Computed values

Q: What does r2SCAN give for trigonal Sb2AlP2As [No. 164]?
A: The Drude plasma energy (mean over directions) is 5.715 eV, the Drude plasma energy (in the basal plane) is 5.665 eV, the Drude plasma energy (along c) is 5.812 eV, the resistivity times mean free path, ρλ (mean over directions) is 14.40 10⁻¹⁶ Ω m², the resistivity times mean free path, ρλ (in the basal plane) is 14.44 10⁻¹⁶ Ω m² and the resistivity times mean free path, ρλ (along c) is 14.32 10⁻¹⁶ Ω m².

Q: What does LDA give for trigonal ordered AlAs0.25P0.75 [No. 156]?
A: The transverse speed of sound in a polycrystal is 4.063 km/s and the elastic Debye temperature is 491.3 K.